DFT results

With HSE06, we obtain for SrZnGa (space group P63/mmc) (remark: doubtful: it relaxed to a cell whose proportions differ from the given one's by over 8%) a C33 of 39.69 GPa, a C44 of 30.32 GPa, a ν_VRH of 0.198, a polycrystalline P-wave velocity of 3.958 km/s, a polycrystalline shear wave velocity of 2.428 km/s and a θ_D from the mean sound velocity of 272.6 K.
Calculations on SrScSb (space group P4/nmm) with PBEsol yield a C33 of 64.18 GPa, a C44 of 25.64 GPa, an intraband plasma frequency ω_p (isotropic average) of 1.962 eV, an ω_p (basal plane) of 2.014 eV, a c-axis unscreened plasma energy of 1.853 eV and a directionally averaged resistivity–mean free path product of 26.34 10⁻¹⁶ Ω m².
With PBEsol, we obtain for CuAu2BiSe4 (space group I-42m) a C33 of 69.73 GPa, a C44 of 15.47 GPa, a highest Γ-point phonon frequency of the simulation cell of 203.2 1/cm, a ν_VRH of 0.429, a polycrystalline P-wave velocity of 3.159 km/s and a polycrystalline shear wave velocity of 1.112 km/s.
With PBEsol, we obtain for V3Cu2 (space group I4/mmm) a C33 of 299.9 GPa, a C44 of 67.09 GPa, a ν_VRH of 0.332, a polycrystalline P-wave velocity of 6.174 km/s, a polycrystalline shear wave velocity of 3.099 km/s and a θ_D from the mean sound velocity of 447.9 K.